Calculated properties

formula  method  E − E_start [eV]
Si: the Si(001) surface with 1 Cl, 1 Ge and 3 Si added, structure 952b91  Ours   (PBEsol)  -0.64